DFT results

formula	symmetry	system	method	remark	E_f [eV]	measured
Hf3TiO8	I-42m	neutral O vacancy (4-fold site), 24-atom cell, from the pure elements	DFT-r2SCAN	doubtful: it includes the strain energy of another functional's geometry	6.04	-
ZrTiSe4	P2/m	neutral V_Se (next to 2 Ti and 1 Zr), under +2.4% of biaxial strain in the (100) plane, 24-atom cell, from the pure elements	PBE+D3(BJ)	-	2.12	-
Sb4Se3Te3	P1	neutral Te-on-Se antisite (site 2 of 3), 30-atom cell, from the pure elements	PET-OMat-S (machine-learned potential)	doubtful: it includes the strain energy of another functional's geometry	0.23	-
ScInSi2O7	C2	neutral V_O (site 4 of 4), 33-atom cell, from the pure elements	DFT-PBEsol	-	5.33	-
Ti4C3N	R-3m	neutral V_C (site 2 of 2), 32-atom cell, from the pure elements	DFT-PBE	-	1.01	-
WMoRu6	P-6m2	neutral Mo_Ru (site 2 of 2), 24-atom cell, from the pure elements	DFT-PBE	doubtful: it includes the strain energy of another functional's geometry	0.66	-
β-Y2Si2O7	-	neutral Y_i, 33-atom cell, from the pure elements	DFT-PBE	-	4.00	-
t-Te	-	neutral V_Te, 27-atom cell, from the pure elements	PBE+D4	doubtful: it includes the strain energy of another functional's geometry	1.46	Te (P3121): vacancy formation energy = 0.8 eV (single crystal, approximate, from quenched-in acceptor concentration attributed to vacancies, quenching)
Hf2ZrTiS8	-	neutral V_S (next to 2 Hf and 1 Ti) in a sheet, 36-atom cell, from the pure elements	DFT-r2SCAN	doubtful: it includes the strain energy of another functional's geometry	3.07	-
InGaNAs	R3m	neutral In-on-Ga antisite, 28-atom cell, from the pure elements	PET-MAD-S 1.6 (machine-learned potential)	-	-0.50	-
PdSe2	Pbca	neutral Se vacancy, 24-atom cell, Se-rich	rVV10	-	1.12	-
fluorite-type NbH2	-	neutral V_H, 24-atom cell, Nb-rich	DFT-PBE	-	0.00	-
WGe2SiO8	Cmm2	neutral O vacancy (site 2 of 4), 24-atom cell, from the pure elements	DFT-PBEsol	-	4.33	-
Hg2ZnTe3	C2	neutral Li_i, 24-atom cell, from the pure elements	PET-OMAD-S (machine-learned potential)	-	-1.03	-
MoWSi4	Cmmm	neutral V_Si (next to 3 Mo, 5 Si and 2 W), 36-atom cell, from the pure elements	r2SCAN+rVV10	doubtful: it includes the strain energy of another functional's geometry	3.03	-
defect chalcopyrite CdGa2Te4	-	neutral V_Cd, 35-atom cell, from the pure elements	PET-OMat-S (machine-learned potential)	-	2.01	-